First-principles data

When BaMg2O3 (space group Immm) is calculated with DFT (r2SCAN), the bulk modulus B_0 is 117 GPa.
When the Zn2AlO2N(100) surface (space group Cmc2_1) is calculated with DFT (r2SCAN), the ionisation energy is 5.78 eV.
We ran r2SCAN, with independent particles on Tb2NiSi2 (space group C2/m) and found that its extinction coefficient k of the film at 365 nm is 2.26 and its film refractive index at 365 nm is 2.75.
We ran DFT (r2SCAN) on Pd2NbAl (space group P4/mmm) and found that its spin polarization of the current (negative for minority spin) is 0.00 %, its ω_p,min over all directions is 4.95 eV, its maximum directional plasma frequency ω_p,max is 6.35 eV, its resistivity scaling figure of merit ρ_0 × λ is 9.1 10⁻¹⁶ Ω m², its minimum ρλ over the transport axes is 7.7 10⁻¹⁶ Ω m² and its (ρλ)_max (worst axis) is 14.2 10⁻¹⁶ Ω m².
We ran DFT (r2SCAN) on Zr2TaTe6 (space group C2/m) and found that its D_calc is 6.71 g/cc, its formation energy ΔE_cp relative to the most competing phases is 29 meV per atom, its energy of cohesion is 4.48 eV per atom and its density of states at the Fermi level is 0.40 per eV per atom.
We ran DFT (r2SCAN) on the TcNi7(110) surface (space group Fm-3m) and found that its surface energy σ is 2.45 J/m^2.
When Ga2SnBi2 (space group I4/mmm) is calculated with r2SCAN+rVV10, the D_calc is 8.72 g/cc, the formation energy ΔE_cp relative to the most competing phases is 176 meV per atom, the energy of cohesion is 2.75 eV per atom and the density of states at the Fermi level is 0.44 per eV per atom.
When CaMo6Te8 (space group R-3) is calculated with r2SCAN+rVV10, the spin polarization of the current (negative for minority spin) is 0.00 %, the root-mean-square Fermi speed ⟨v_F²⟩^(1/2) is 1.58 10⁵ m/s, the ω_p,min over all directions is 0.80 eV, the resistivity scaling figure of merit ρ_0 × λ is 76.2 10⁻¹⁶ Ω m², the minimum ρλ over the transport axes is 65.1 10⁻¹⁶ Ω m² and the (ρλ)_max (worst axis) is 115.8 10⁻¹⁶ Ω m².
When the Suzuki-type Na6MgBr8(311) surface is calculated with DFT (r2SCAN), the surface energy σ is 0.29 J/m^2.
We ran hybrid DFT (HSE06) on KPbBP2O8 (space group Cc) and found that its calculated smallest valence-to-conduction band separation at the same k-point is 6.22 eV and its calculated band gap in the presence of spin-orbit coupling is 5.48 eV.
When SrAg2SnS4 (space group I222) is calculated with DFT (r2SCAN), the calculated VBM–CBM gap is 0.57 eV.
We ran DFT (r2SCAN) on Mg3Rh4B2 (space group Cmmm) and found that its magnetic moment per atom is 0.00 μB/atom.